First-principles data

Pb5SnS5Te (P3m1), -3% biaxial strain in the (11-20) plane, other dimensions held
functional: LDA
density of states within about 0.4 eV of the Fermi level: 0.100 states/eV per atom